We ran RPBE on rescaled r²SCAN geometries on a free-standing 1.3 nm thick (0001) film of TaN (P-6m2, #187) (9 atomic planes, Ta termination on each side, ordered O adsorption on the top surface at 6.7 atoms nm⁻², [11-20] transport at 300 K) (remark: not checked against measurements; a slightly lower magnetic state may exist) and found that its width-normalised ballistic conductance for a chemical potential shift of -0.2 eV is 8.91 G₀/nm, its width-normalised ballistic conductance for a chemical potential shift of -0.1 eV is 8.81 G₀/nm, its width-normalised ballistic conductance for a chemical potential shift of +0.1 eV is 6.55 G₀/nm and its width-normalised ballistic conductance for a chemical potential shift of +0.2 eV is 5.25 G₀/nm. When a free-standing 1.17 nm thick (101) film of Ta2Si (I4/mcm, #140) (18 atomic planes, Ta termination top and bottom, bulk-truncated d_12(Ta–Si) = 0.34 Å, 300 K, I ∥ [010]) is calculated with RPBE on rescaled r²SCAN geometries (remark: not checked against measurements), the width-normalised ballistic conductance for a chemical potential shift of -0.2 eV is 4.49 G₀/nm, the width-normalised ballistic conductance for a chemical potential shift of -0.1 eV is 4.45 G₀/nm, the width-normalised ballistic conductance for a chemical potential shift of +0.1 eV is 3.90 G₀/nm and the width-normalised ballistic conductance for a chemical potential shift of +0.2 eV is 4.18 G₀/nm. We ran PBEsol on rescaled r²SCAN geometries on a free-standing 2.32 nm thick (0001) film of Ti (P63/mmc, #194) (conduction along [11-20] at 300 K, 10 atomic planes thick) (remark: not checked against measurements; functionals differ widely on its moments) and found that its width-normalised ballistic conductance for a chemical potential shift of -0.2 eV is 21.7 G₀/nm, its width-normalised ballistic conductance for a chemical potential shift of -0.1 eV is 22.6 G₀/nm, its width-normalised ballistic conductance for a chemical potential shift of +0.1 eV is 26.0 G₀/nm and its width-normalised ballistic conductance for a chemical potential shift of +0.2 eV is 30.6 G₀/nm. When a free-standing 1.14 nm thick (10-10) film of Cu2Al3 (P-3m1, #164) (10 atomic layers thick, Al-terminated top and bottom, current in the [0001] direction at 300 K) is calculated with r²SCAN (remark: not checked against measurements), the width-normalised ballistic conductance for a chemical potential shift of -0.2 eV is 6.78 G₀/nm, the width-normalised ballistic conductance for a chemical potential shift of -0.1 eV is 5.74 G₀/nm, the width-normalised ballistic conductance for a chemical potential shift of +0.1 eV is 4.27 G₀/nm and the width-normalised ballistic conductance for a chemical potential shift of +0.2 eV is 5.17 G₀/nm.